O₆ScTaZr (P4₂nm), p-type carriers; r2SCAN + SOC; Seebeck coefficient at 600 K (doping 1e+18 per cm³) 671 μV/K; Seebeck coefficient at 600 K (doping 1e+19 per cm³) 473 μV/K; Seebeck coefficient at 600 K (doping 1e+20 per cm³) 278 μV/K; Seebeck coefficient at 600 K (doping 1e+21 per cm³) 107 μV/K